Relaxed structures from a DFT study of the gas-phase abstraction MoO2(acac)2 + OH → MoO2(CH3C(O)CHC(CH2)O)(acac) + H2O; acac: acetylacetonate

They can include metastable forms and fragments. Learned potentials proposed many of the starting structures.

The products' complex (10 C, 15 H, 1 Mo and 7 O atoms, doublet), relaxed in ωB97X-D3(BJ):
33
pbc="F F F"
Mo -0.34 -0.097 -1.713
C -3.076 -1.887 1.36
H -3.763 -1.491 2.12
H -2.28 -2.47 1.848
H -3.617 -2.571 0.69
C -2.439 -0.8 0.534
O -1.656 -1.183 -0.378
C -2.74 0.558 0.791
H -3.425 0.801 1.602
C -2.244 1.591 0.007
C -2.643 3.019 0.258
H -1.737 3.605 0.477
H -3.354 3.113 1.088
H -3.086 3.434 -0.66
O -1.434 1.439 -0.982
C 2.334 0.368 1.945
H 2.918 1.24 1.606
H 1.55 0.714 2.631
H 3.009 -0.337 2.449
C 1.708 -0.224 0.713
O 0.575 0.175 0.371
C 2.442 -1.207 -0.037
H 3.454 -1.446 0.293
C 1.923 -1.933 -1.121
C 2.695 -2.939 -1.718
H 3.703 -3.149 -1.358
H 2.303 1.763 -1.305
H 2.286 -3.515 -2.552
O 0.697 -1.739 -1.602
O -1.26 -0.439 -3.059
O 0.893 0.921 -2.252
O 3.028 2.074 -0.732
H 3.576 2.611 -1.315

The reactants' complex (10 C, 15 H, 1 Mo and 7 O atoms, doublet), relaxed in ωB97X-D3(BJ):
33
pbc="F F F"
Mo -1.561 0.834 0.7
C -0.083 -2.015 -2.516
H -0.348 -3.049 -2.771
H 1.01 -1.936 -2.404
H -0.379 -1.343 -3.335
C -0.733 -1.547 -1.24
O -0.52 -0.349 -0.908
C -1.503 -2.454 -0.467
H -1.643 -3.465 -0.847
C -1.984 -2.162 0.8
C -2.668 -3.209 1.633
H -2.121 -3.323 2.582
H -3.682 -2.86 1.881
H -2.725 -4.177 1.119
O -1.874 -1.017 1.39
C 0.894 3.907 -1.13
H 0.617 3.641 -2.161
H 0.229 4.721 -0.803
H 1.938 4.241 -1.11
C 0.671 2.707 -0.257
O -0.557 2.304 -0.215
C 1.726 2.094 0.405
H 2.721 2.517 0.289
C 1.57 0.951 1.251
C 2.801 0.342 1.865
H 3.322 -0.223 1.075
H 2.521 -0.34 2.679
H 3.489 1.118 2.231
O 0.466 0.406 1.481
O -2.91 0.914 -0.282
O -1.977 1.635 2.103
O 2.109 0.732 -1.559
H 1.186 0.406 -1.477
